r2SCAN run on Sc2Pt4InSi [Amm2] finished: avg. Im ε_inter for λ from 800 to 2500 nm = 25
r2SCAN run on Sc7Zr [Pmm2, no. 25] finished: plasma energy ħω_p = 2.22 eV, v_F,rms = 2.35 ×10⁵ m/s, ρλ = 25.7 ×10⁻¹⁶ Ω m², minimum unscreened plasma frequency = 1.97 eV, max. plasma freq. = 2.38 eV, electrical resistivity times electron mean free path (ρ·λ) for transport along the best axis = 22.2 ×10⁻¹⁶ Ω m²
r2SCAN run on Nb2Pd3Ru3 [Pmmm, no. 47] finished: spectral extent of optical hyperbolicity = 0.00 eV, avg. Im ε_inter for λ from 800 to 2500 nm = 47
r2SCAN+rVV10 run on C10H8CdClN3S [P-1, no. 2] finished: average Bader volume per Cd atom = 15.7 Å³, average Bader volume per C atom = 10.3 Å³, average Bader volume per N atom = 16.0 Å³, average Bader volume per H atom = 5.9 Å³, average Bader volume per S atom = 28.0 Å³, average Bader volume per Cl atom = 32.3 Å³
r2SCAN run on AlCe3S7V [P6_3, no. 173] finished: ΔE_hull = 0.0 meV atom⁻¹, atomisation energy per atom = 5.45 eV per atom, ρ = 4.47 g/cm3
r2SCAN run on EuH6Pt2 [P4/mmm, no. 123] finished: average Bader volume per Eu atom = 17.0 Å³, average Bader volume per Pt atom = 22.5 Å³, average Bader volume per H atom = 5.4 Å³
r2SCAN shifted to the HSE06 gap run on K2PuHfO6 [Fm-3m] finished: refractive index n (λ → ∞) = 2.17, high-frequency dielectric constant ε_∞ = 4.69, index of refraction at 589 nm = 2.29, threshold energy for direct absorption of 1 per micrometer = 2.60 eV, theoretical excess of the optical onset over the energy gap = 0.43 eV, threshold energy for direct absorption of 10 per micrometer = 3.23 eV
r2SCAN+rVV10 run on 2H-S2Ta finished: n(Ta 5d) per atom summed over filled states = 3.8, n(S 3p) per atom summed over filled states = 4.4, centre of gravity of the occupied S 3p states with respect to the top of the valence band = -3.26 eV
r2SCAN+rVV10 run on Se3SrY2 [P-3m1, no. 164] finished: V_zz(Sr) = -1.40 ×10²¹ V/m², asymmetry parameter η of the Sr EFG tensor = 0.00, magnitude of the Sr quadrupole coupling constant = 10.3 MHz, maximum strontium nuclear quadrupole resonance (NQR) frequency = 1.72 MHz, V_zz(Y) = 0.25 ×10²¹ V/m², asymmetry parameter η of the Y EFG tensor = 0.00
r2SCAN+rVV10 run on C12H15Cl2NO4 [P-1, no. 2] finished: average Bader charge of C = 0.38 e, average Bader charge of H = 0.13 e, average Bader charge of O = -1.21 e, average Bader charge of N = -1.15 e, average Bader charge of Cl = -0.25 e
r2SCAN run on ferroelectric CsH2O4P finished: elastic modulus c44 = 9.9 GPa, elastic modulus c55 = 5.1 GPa, elastic modulus c66 = 9.1 GPa, elastic modulus c15 = 3.9 GPa, elastic modulus c25 = 0.1 GPa, elastic modulus c35 = 3.6 GPa
r2SCAN run on LaBi2TaO7 [Imma] finished: n(La 5d) per atom summed over filled states = 1.1, centre of gravity of the occupied La 5d states with respect to the top of the valence band = -3.65 eV, n(La 4f) per atom summed over filled states = 0.2, centre of gravity of the occupied La 4f states with respect to the top of the valence band = -2.43 eV, n(Bi 6s) per atom summed over filled states = 1.8, centre of gravity of the occupied Bi 6s states with respect to the top of the valence band = -8.75 eV
r2SCAN run on Am2F8K [C2/m, no. 12] finished: n(K 3p) per atom summed over filled states = 6.0, barycentre of the filled part of the K 3p band referenced to the Fermi energy = -11.78 eV, n(Am 6d) per atom summed over filled states = 1.0, barycentre of the filled part of the Am 6d band referenced to the Fermi energy = -4.96 eV, n(Am 5f) per atom summed over filled states = 5.8, barycentre of the filled part of the Am 5f band referenced to the Fermi energy = -1.16 eV
r2SCAN run on Cu2GePdS4 [I-42m, no. 121] finished: electronic density of states at the Fermi level N(E_F) = 0.54 per eV per atom
HSE06 run on Rb3Re2OBr10 [I4/mmm] finished: theoretical smallest valence-to-conduction band separation at the same k-point = 1.13 eV
HSE06 run on Cl8Na2Ti3 [C2/m, no. 12] finished: theoretical smallest valence-to-conduction band separation at the same k-point = 2.81 eV